DFT results

With PET-MAD-S 1.6 (machine-learned potential), we obtain for the (001) surface of rutile MgF2 [P42/mnm] (7.6 Å film) a surface energy of 1.21 J/m^2.

With PBE, we obtain for rhombohedral MgGeTiSnO₆ [R3] an isotropic shear modulus μ (Hill approximation) of 56.09 GPa, an aggregate Young's modulus Y (VRH) of 142.2 GPa, a second-order elastic constant C11 of 231.9 GPa, a second-order elastic constant C12 of 99.74 GPa, a second-order elastic constant C13 of 44.38 GPa and a second-order elastic constant C33 of 133.8 GPa.

With PBE, we obtain for the (001) facet of tetragonal GaBi (gallium bismuthide) [P4/nmm] (18.8 Å film) (remark: doubtful) an electronic DOS in a window of about ±0.2 eV centered on the Fermi energy of 0.300 states/eV per atom.

With r2SCAN, we obtain for the (010) surface of LaAu [Cmcm] (5.7 Å film) a vacuum work function of 2.61 eV.

Calculations on neutral interstitial H in 2H-tungsten diselenide (under +0.8% of biaxial strain in the (0001) plane, 24-atom cell) with SCAN (remark: doubtful) yield a M_tot per cell of 0.013 μB and a maximum site-projected spin moment of 0.003 μB.

Calculations on substitutional P on the S site in trigonal Cd₆S₃Te₂Se [P31m] (1 in 9) with r2SCAN+rVV10 yield a calculated largest energy gap near the Fermi level of 0.805 eV and a calculated energy of the lowest unoccupied state relative to the highest occupied state of 0.000 eV.

With PBE+D3(BJ), we obtain for a 2D sheet of rhombohedral TaSTe [R3m] (1 layer) an average nearest-neighbor distance of 2.578 Å, a vertical distance between the top and bottom atoms of 3.363 Å and a lattice constant a of 3.495 Å.

With PBE, we obtain for the neutral Co self-interstitial in tetragonal NiCoV₂Si₂ [P4̄m2] (24-atom cell) a maximum site-projected spin moment of 0.983 μB.

With PBEsol, we obtain for the (100) monoclinic Cu₂NiCo₃ surface [C2/m] (8.3 Å film) (remark: doubtful: it includes the strain energy of another functional's geometry) a surface energy of 2.13 J/m^2.

With PBE, we obtain for tetragonal ordered Hf₁.₅Ti₀.₅CN [P4mm] a second-order elastic constant C33 of 537.0 GPa and a second-order elastic constant C44 of 173.6 GPa.

With LDA, we obtain for the (112̄0) trigonal NiFeMn surface [P3m1] (6.1 Å film) (remark: doubtful: it includes the strain energy of another functional's geometry) a surface energy of 3.78 J/m^2.

With SCAN, we obtain for monoclinic ordered ZnSn₀.₅Ge₀.₅O₃ [C2/m] (remark: doubtful: it includes the strain energy of another functional's geometry) a ZnSnO₃–ZnGeO₃ mixing energy (C2/m endmembers as reference) of 6.991 meV/atom.